{"compound": "polar orthorhombic Hf0.5Zr0.5O2 (space group Pca2_1) with 6.25% of the cations replaced by Al and 6.25% by Ta", "system": "(001) film, 0% biaxial strain, one Hf14Zr14Al2Ta2O64 SQS", "method": "r2SCAN+rVV10", "effective coordination number of Ta": 6.5, "mean bond length of Ta [Å]": 2.037, "effective coordination number of O": 3.3, "mean bond length of O [Å]": 2.111}